Calculated properties

| compound | space group | system | measured | theory | remark | result |
|---|---|---|---|---|---|---|
| A15 IrMo3 | - | biaxial ε_∥ = -0.75%, (110) plane | - | r2SCAN | - | D_calc 13.05 g/cc; ⟨d_NN⟩ 2.550 Å; minimum first-shell distance around Ir 2.765 Å; distance from Ir to its farthest first-shell neighbor 2.792 Å; (110) out-of-plane strain 0.769 % |
| Al3As3Mn6Zr | P-6m2 | - | - | PBE | doubtful: it includes the strain energy of another functional's geometry | formation enthalpy -0.32 eV/atom |
| MoRu | P4/mmm | - | - | PBE | - | lowest zone-centre optic mode frequency (negative when imaginary) 144.5 cm-1 |
| 33R-CSi | - | - | CSi (phase not stated): electron mass 0.6 m_e | LDA | - | effective mass of electrons 0.49 mₑ |
| K2Se | Fm-3m | on the lattice of K2Te | - | TASK | - | calculated band gap 4.25 eV |
| Cl4MgZn | P2/m | - | - | PBEsol+D3 | - | effective mass of electrons 0.43 mₑ |
| LiMnO4Rh | Imma | -1% strain applied along the [100] axis | - | PBEsol | - | largest local magnetic moment (spin contribution) 2.439 μB; energy relative to the unstrained structure 0.640 meV per atom; axial stress under uniaxial loading (tensile positive) -1.913 GPa |
| WMoSe4 | - | sheet | - | PBEsol | doubtful | effective mass of electrons 0.50 mₑ |
| Ni2PdSi4Ti | Pm | +3.6% shear, axes [001] and [010] | - | PBEsol | - | ⟨d_NN⟩ 2.377 Å; minimum first-shell distance around Ni 2.327 Å; distance from Ni to its farthest first-shell neighbor 2.964 Å |
| HfWC2 | P4/mmm | - | - | r2SCAN | - | formation enthalpy -0.48 eV/atom |
| Na3Fe3NiO8 | R-3m | - | - | PET-OMat-S (machine-learned potential) | - | atomic volume 11.3 Å^3/atom |
| GdAgOSe | I41md | - | - | PBEsol | - | formation enthalpy -1.50 eV/atom |